First-principles data

According to HSE, ScRb2SbSe4 [P2/m] has a formation energy of -1.25 eV/atom.
At the optB88-vdW level, Ta3Hf3Si4 [Amm2] (remark: doubtful: it includes the strain energy of another functional's geometry) shows a formation energy of -0.66 eV/atom.
According to GGA-PBEsol, AlScY2O6 [R-3] has a formation energy of -3.51 eV/atom.
At the r²SCAN level, Ga3Cu3Ag [I4mm] shows a formation energy of 0.01 eV/atom.
At the AM05 level, RhCu5 [P4/mmm] (remark: doubtful: it includes the strain energy of another functional's geometry) shows a formation energy of 0.05 eV/atom.
At the r²SCAN level, Hf5Ta4Ti [P4/mmm] shows a formation energy of 0.20 eV/atom.
At the LDA level, SiCAs2 [Pmn2_1] (remark: doubtful: it includes the strain energy of another functional's geometry) shows a formation energy of 0.57 eV/atom.
At the LDA level, LiRbCsSb [P2_1/m] (remark: doubtful: it includes the strain energy of another functional's geometry) shows a formation energy of -0.52 eV/atom.
According to MACE-MPA-0 (machine-learned potential), Sn3MgSe3Te [Pmm2] has a formation energy of -0.55 eV/atom.
According to HSE06+D3(BJ), C16H16N2Se4 [P-1] (remark: doubtful: it includes the strain energy of another functional's geometry) has a formation energy of 0.06 eV/atom.
At the GGA-PBEsol level, Ni5Co3Si4 [P3m1] shows a formation energy of -0.55 eV/atom.
According to GGA-PBEsol, NiRu2GeSi2 [P4/mmm] has a formation energy of -0.46 eV/atom.
According to vdW-DF-C09, Zn2HgP6F6 [C2/m] has a formation energy of -1.28 eV/atom.
According to SCAN+rVV10, BaSi4O9 [C2] has a formation energy of -3.17 eV/atom.
At the rVV10 level, C18H16Cl2N4O2Se2 [P-1] shows a formation energy of -0.19 eV/atom.
At the MACE-MPA-0 (machine-learned potential) level, PdCoTi4 [P4/mmm] shows a formation energy of -0.37 eV/atom.